Computed values

compound, space group, method, result
GaAl2BSb4, Imm2, mTASK, N(E) within ~0.2 eV of EF 0.345 states/eV per atom
TiTaCr, Imma, HSEsol, V/N 14.8 Å^3/atom